Computed values

crystal  symmetry  method  hole conductivity effective mass (directional harmonic mean) [m_e]  polycrystalline shear modulus in the Voigt-Reuss-Hill approximation [GPa]  Young's modulus E in the Hill approximation [GPa]  Poisson's ratio (Hill)  longitudinal wave speed c<sub>L</sub> in a polycrystal [km s⁻¹]
Zr<sub>2</sub>SnGeO<sub>8</sub>  Cmmm, #65  PBEsol  1.756  98.78  255.6  0.294  7.587